With MACE-MPA-0 (machine-learned potential), we obtain for CoPbNaH6 (space group F-43m) (remark: without LO-TO splitting) a highest optical phonon frequency at Γ of 1763 cm⁻¹. With SevenNet-0 (machine-learned potential), we obtain for NiCs2H4 (space group I4/mmm) (remark: without LO-TO splitting) a highest optical phonon frequency at Γ of 1785 cm⁻¹. With r²SCAN, we obtain for V2WHfSi4 (space group Pmm2) (remark: without LO-TO splitting) a highest optical phonon frequency at Γ of 428 cm⁻¹. Calculations on Co16NiFe (space group C2/m) with EAM (force field) (remark: without LO-TO splitting) yield a highest optical phonon frequency at Γ of 314 cm⁻¹. With SevenNet-l3i5 (machine-learned potential), we obtain for Mn2IrCo2AuAl2 (space group Imma) (remark: doubtful: it relaxed to a cell whose proportions differ from the given one's by over 8%; without LO-TO splitting) a highest optical phonon frequency at Γ of 330 cm⁻¹. Calculations on In3GaP3Sb (space group Amm2) with SOGGA11 (remark: without LO-TO splitting) yield a highest optical phonon frequency at Γ of 325 cm⁻¹. With r²SCAN, we obtain for PtCo4W (space group F-43m) (remark: doubtful; without LO-TO splitting) a highest optical phonon frequency at Γ of 380 cm⁻¹. Calculations on Ba4Si3O10 (space group I4/mmm) with SevenNet-0 (machine-learned potential) (remark: without LO-TO splitting) yield a highest optical phonon frequency at Γ of 653 cm⁻¹.